Compound & Symmetry & System & Theory & Remark & Result \\
\hline
ferroelectric orthorhombic hafnium oxide & - & O$_{i}$, net spin 1 μB at charge -1 and 0 μB at charge -2 & DD-r2SCAN & one charge is never the lowest (negative U); such values missed their lab check & vertical emission energy for recombination of a conduction band electron with the defect in charge state -1 2.72 eV; vertical optical transition energy for electron ionization at q = -2 6.14 eV; E$_{em}$ for hole capture at q = -2 (vertical, if radiative) 0.74 eV; vertical absorption energy for exciting a valence band electron to the defect at charge -1 4.16 eV \\
4H-silicon carbide & - & F$_{C}$-F$_{i}$ associate, on the quasi-cubic site of C, net spin 1 μB at charge +1 and 0 μB at charge 0 & HSE06 & such energies were too low in their lab check & vertical emission energy for recombination of a conduction band electron with the defect in charge state +1 0.27 eV; vertical optical transition energy for electron ionization at q = 0 0.56 eV; E$_{em}$ for hole capture at q = 0 (vertical, if radiative) 2.58 eV; vertical absorption energy for exciting a valence band electron to the defect at charge +1 2.87 eV \\
HZO & Pc & Vac$_{O}$-Vac$_{O}$ associate, on the O site with 2 Hf + 1 Zr neighbours at a mean 2.11 Å and the O site with 2 Hf + 2 Zr neighbours at a mean 2.19 Å, net spin 0 μB at charge -2 and 1 μB at charge -3 & r²SCAN & one charge is never the lowest (negative U); one charge would lose its carrier to a band; the host also self-traps holes; such energies were too low in their lab check & E$_{em}$ for hole capture at q = -3 (vertical, if radiative) 3.71 eV \\
bixbyite In2O3 & Ia-3 & interstitial N, net spin 1 μB at charge +4 and 0 μB at charge +3, in a metastable form at charge +3 & r²SCAN & the same atoms are lower as another defect; one charge would lose its carrier to a band; such energies were too low in their lab check & vertical emission energy for recombination of a conduction band electron with the defect in charge state +4 0.53 eV \\
germanium & - & N$_{Ge}$-Sn$_{Ge}$ associate, net spin 0 μB at charge +1 and 1 μB at charge 0 & HSE06 & such energies were too low in their lab check & vertical emission energy for recombination of a conduction band electron with the defect in charge state +1 0.41 eV; vertical optical transition energy for electron ionization at q = 0 0.47 eV; E$_{em}$ for hole capture at q = 0 (vertical, if radiative) 0.32 eV; vertical absorption energy for exciting a valence band electron to the defect at charge +1 0.38 eV \\
hafnium silicate & I4$_{1}$/amd & Fe$_{Hf}$, net spin 7 μB at charge +1 and 6 μB at charge 0, in a metastable form at charge 0 & DD-r2SCAN & such values missed their lab check & vertical emission energy for recombination of a conduction band electron with the defect in charge state +1 5.99 eV; vertical absorption energy for exciting a valence band electron to the defect at charge +1 2.59 eV \\
silicon & - & Te$_{Si}$-O$_{i}$ associate, net spin 1 μB at charge +1 and 0 μB at charge 0 & DD-r2SCAN & depends on the cell's size; such values missed their lab check & vertical emission energy for recombination of a conduction band electron with the defect in charge state +1 0.13 eV; vertical optical transition energy for electron ionization at q = 0 0.16 eV; E$_{em}$ for hole capture at q = 0 (vertical, if radiative) 0.99 eV; vertical absorption energy for exciting a valence band electron to the defect at charge +1 1.02 eV \\
rhombohedral lanthanum aluminate & - & Sr$_{La}$, net spin 2 μB at charge +1 and 1 μB at charge 0 & HSE06 & such energies were too low in their lab check & vertical emission energy for recombination of a conduction band electron with the defect in charge state +1 4.42 eV; vertical absorption energy for exciting a valence band electron to the defect at charge +1 1.05 eV \\
β-Si3N4 & P63/m & O on N's site next to a vacancy of N, on the N site with 3 Si neighbours at a mean 1.73 Å and the N site with 3 Si neighbours at a mean 1.74 Å, net spin 1 μB at charge +1 and 0 μB at charge 0 & HISS & one charge is never the lowest (negative U); such values missed their lab check & vertical emission energy for recombination of a conduction band electron with the defect in charge state +1 3.25 eV; vertical optical transition energy for electron ionization at q = 0 5.55 eV; E$_{em}$ for hole capture at q = 0 (vertical, if radiative) 1.08 eV; vertical absorption energy for exciting a valence band electron to the defect at charge +1 3.38 eV \\
diamond (carbon) & - & Sn$_{C}$-Vac$_{C}$ associate, net spin 2 μB at charge 0 and 1 μB at charge -1 & HISS & such values missed their lab check & vertical emission energy for recombination of a conduction band electron with the defect in charge state 0 3.42 eV; vertical optical transition energy for electron ionization at q = -1 3.51 eV; E$_{em}$ for hole capture at q = -1 (vertical, if radiative) 2.51 eV; vertical absorption energy for exciting a valence band electron to the defect at charge 0 2.60 eV \\
gallium nitride & - & B$_{Ga}$-Li$_{Ga}$ associate, net spin 1 μB at charge +1 and 0 μB at charge 0, in a metastable form at charge 0 & HISS & the same atoms are lower as another defect; such values missed their lab check & vertical emission energy for recombination of a conduction band electron with the defect in charge state +1 0.82 eV; vertical optical transition energy for electron ionization at q = 0 3.40 eV; E$_{em}$ for hole capture at q = 0 (vertical, if radiative) 0.66 eV; vertical absorption energy for exciting a valence band electron to the defect at charge +1 3.23 eV \\
rutile (titanium dioxide) & - & Ru$_{Ti}$, net spin 2 μB at charge 0 and 1 μB at charge -1 & HISS & depends on the cell's size; the host also self-traps holes; such values missed their lab check & E$_{em}$ for hole capture at q = -1 (vertical, if radiative) 1.74 eV; vertical absorption energy for exciting a valence band electron to the defect at charge 0 3.38 eV \\
alpha-alumina & R$\bar{3}$c & Ag$_{i}$, net spin 1 μB at charge 0 and 0 μB at charge -1, in a metastable form at charge 0 & HISS & one charge is never the lowest (negative U); such values missed their lab check & vertical emission energy for recombination of a conduction band electron with the defect in charge state 0 0.45 eV; vertical optical transition energy for electron ionization at q = -1 4.47 eV; E$_{em}$ for hole capture at q = -1 (vertical, if radiative) 4.98 eV; vertical absorption energy for exciting a valence band electron to the defect at charge 0 9.00 eV \\
c-BN & - & Cu on B's site, net spin 1 μB at charge -1 and 0 μB at charge -2 & r²SCAN & such energies were too low in their lab check & vertical emission energy for recombination of a conduction band electron with the defect in charge state -1 1.44 eV; vertical optical transition energy for electron ionization at q = -2 2.26 eV; E$_{em}$ for hole capture at q = -2 (vertical, if radiative) 2.74 eV; vertical absorption energy for exciting a valence band electron to the defect at charge -1 3.56 eV \\
tetragonal SrTiO3 & I4/mcm & Tc on Ti's site, net spin 2 μB at charge +1 and 3 μB at charge 0 & DD-r2SCAN & depends on the cell's size; may include a distortion of the host itself; such values missed their lab check & vertical emission energy for recombination of a conduction band electron with the defect in charge state +1 1.06 eV; vertical optical transition energy for electron ionization at q = 0 2.97 eV; E$_{em}$ for hole capture at q = 0 (vertical, if radiative) 0.78 eV; vertical absorption energy for exciting a valence band electron to the defect at charge +1 2.70 eV \\
cubic yttrium oxide & Ia$\bar{3}$ & Sb$_{Y}$, on the Y site with 6 O neighbours at a mean 2.28 Å, net spin 0 μB at charge 0 and 1 μB at charge -1, in a metastable form at charge -1 & DD-r2SCAN & one charge is never the lowest (negative U); the host also self-traps holes; such values missed their lab check & E$_{em}$ for hole capture at q = -1 (vertical, if radiative) 3.52 eV \\